Calculated properties

trigonal CaHgOSe (space group P3m1); GGA-PBEsol; calculated energy band gap: 0.22 eV
monoclinic GeHf₂N₄ (space group Pm); HSE06@PBE; calculated energy band gap: 2.39 eV
trigonal Se (space group P3₂21), -3.6% biaxial strain in the (0001) plane; PBE+D3(BJ) (remark: doubtful: the gap is so narrow that the bands may be crossed or inverted); calculated energy band gap: 0.10 eV; vs experiment: unstrained Se (P3121): band gap = 1.74 eV
SnGe3Se4 (space group Pm), +1% uniaxial strain along [100]; HSE06@PBE; calculated energy band gap: 1.13 eV
A-type Lu₂O₃ (space group P-3m1); WC; calculated energy band gap: 3.75 eV; vs experiment: Lu2O3 (Ia-3): band gap = 5.5 eV
orthorhombic SeO₂ (space group Pmc2₁); GW (G0W0@PBE); calculated energy band gap: 5.13 eV
monoclinic Al₃GaIn₂N₆ (space group Cm), +1.5% biaxial strain in the (001) plane; PBE+D3; calculated energy band gap: 1.50 eV
hexagonal PbZnTi₄C₂ (space group P-6m2); r²SCAN; calculated energy band gap: 0.00 eV